{"formula": "NH3 on C2H5-precovered Ru(0001) (5.9 C2H5/nm²)", "case": "supercell area of 1.02 nm²", "xc": "rev-vdW-DF2", "shortest bond from adsorbate N to surface Ru [Å]": 2.21, "N-H bond length within the adsorbate [Å]": 1.02}